- amorphous phase of InGaZnO₄ (3 K/ps quench), O atom (neighbours Zn at 1.97 Å (which has 4 O), Zn at 2.13 Å (5 O), In at 2.18 Å (6 O), In at 2.21 Å (5 O)), undefected host, quenched structure no. 8: LAK ΔSCF on r2SCAN geometries (remark: not checked against measurements; a learned potential made the glass) ΔEB(O 1s) with respect to the pristine-film O average 0.15 eV
- low quartz (SiO₂), P on the Si site complexed with S on the O site, charge +1, atom: O with 1 P at 1.53 Å and 1 Si at 1.69 Å, 1.5 Å from the defect: r2SCAN ΔSCF (remark: such values missed their lab check) ΔBE(O 1s) vs. defect-free bulk 2.27 eV, O 1s initial-state CLS vs. defect-free bulk 2.49 eV, screening contribution to the O 1s binding-energy shift with respect to the pristine crystal -0.22 eV